Calculated properties

LiC10 in Cmmm | r2SCAN | V/N: 9 Å³/atom